{"compound": "the (31-42) twin boundary in hcp Hf", "method": "DFT (r2SCAN)", "remark": "may depend on the cell's size", "shortest Hf-Hf contact [Å]": 2.77}
{"compound": "Σ43 (335)[1-10] symmetric tilt grain boundary in rock-salt HfN", "method": "DFT (r2SCAN)", "shortest Hf-Hf contact [Å]": 3.01, "closest Hf-N approach [Å]": 2.07, "shortest N-N contact [Å]": 2.88}
{"compound": "Hf₇P₄", "space_group": "#12", "method": "rev-vdW-DF2", "shortest Hf-Hf interatomic distance [Å]": 3.007, "d_min(Hf-P) [Å]": 2.557}
{"compound": "Hf₃Si₂", "space_group": "#127", "method": "rev-vdW-DF2", "shortest Hf-Hf interatomic distance [Å]": 3.167, "d_min(Hf-Si) [Å]": 2.709, "shortest Si-Si interatomic distance [Å]": 2.459}
{"compound": "Hf2Si", "space_group": "I4/mcm", "method": "rev-vdW-DF2", "shortest Hf-Hf interatomic distance [Å]": 2.902, "d_min(Hf-Si) [Å]": 2.790, "shortest Si-Si interatomic distance [Å]": 2.589}
{"compound": "(3̄11) twin boundary of monoclinic HfO₂", "method": "DFT (r2SCAN)", "minimum Hf-Hf separation [Å]": 3.21, "minimum Hf–O interatomic distance [Å]": 1.99, "minimum O-O separation [Å]": 2.41}